DFT results

r2SCAN+U shifted to the HSE06 gap predicts that monoclinic LiCrP2O7 (lithium chromium diphosphate) in P21, monoclinic has a refractive index at 41° from [001] at a wavelength of 589 nm of 1.66, a b-axis refractive index at 589 nm of 1.69 and a refractive index at 589 nm in a direction 22° from the a axis of 1.70.

r2SCAN shifted to the HSE06 gap+SOC gives monoclinic BiSI (bismuth sulfide iodide) in P21/m, monoclinic a refractive index at 35° from [001] at a wavelength of 589 nm of 3.17, a refractive index at 589 nm in a direction 32° from the a axis of 3.63 and a b-axis refractive index at 589 nm of 3.83.

r2SCAN shifted to the HSE06 gap predicts that Ag3NbS4 in Pmn21 has a refractive index n_a at 589 nm of 3.21, a b-axis refractive index at 589 nm of 3.25 and a refractive index n_c at 589 nm of 3.36.

r2SCAN+U shifted to the HSE06 gap predicts that trigonal RbCaCeCl6 in P-31c, trigonal has a refractive index at 589 nm (E ⊥ c) of 1.55 and a refractive index n_c at 589 nm of 1.54.

r2SCAN+rVV10 shifted to the HSE06 gap predicts that monoclinic K2ThBr8 in C2/m, monoclinic has a b-axis refractive index at 589 nm of 1.71, a refractive index at 61° from [001] at a wavelength of 589 nm of 1.73 and a refractive index at 589 nm in a direction 28° from the a axis of 2.31.

r2SCAN+U shifted to the HSE06 gap gives monoclinic SrGaWO5 in C2/c, monoclinic a refractive index at 3° from [001] at a wavelength of 589 nm of 1.32, a b-axis refractive index at 589 nm of 2.07 and a refractive index n for 589 nm light polarised nearly normal to the b–c plane of 2.12.

r2SCAN shifted to the HSE06 gap predicts that GaRuO4 in P21/c has a refractive index n for 589 nm light polarised nearly normal to the b–c plane of 3.29, a refractive index at 8° from [001] at a wavelength of 589 nm of 4.21 and a b-axis refractive index at 589 nm of 4.28.

r2SCAN+rVV10 shifted to the HSE06 gap gives C8H10Br2CdN6O2 in P-1 a refractive index at 23° from [001] at a wavelength of 589 nm of 1.72, a n (λ = 589 nm, E at 16° to b) of 1.82 and a refractive index at 589 nm in a direction 13° from the a axis of 1.97.